Calculated properties

Calculations on AlCu$_4$ in P-3m1 with HSE12s yield a calculated band gap of 0.00 eV. Calculations on Au$_2$CuNi$_3$Sn$_6$ (10-10) in P-31m (12.2 Å thick layer) with N12 (remark: doubtful: it includes the strain energy of another functional's geometry) yield a surface energy σ of 0.97 J/m^2. With MS-B86bl, we obtain for As$_5$BiY$_6$ in C2/m a DOS near E$_F$ (about ±0.4 eV) of 0.115 states/eV per atom. With DFT-r2SCAN, we obtain for Ti incorporated on the Bi sublattice (Ti$_{Bi}$) in BiBr$_6$CsLi$_2$ in R-3 (substitution level 1/4) a unit-cell parameter a of 6.947 Å, a lattice parameter c of 26.19 Å, an avg. dopant–NN distance (6 neighbors) of 2.608 Å and a change in average atomic volume of -2.309 %.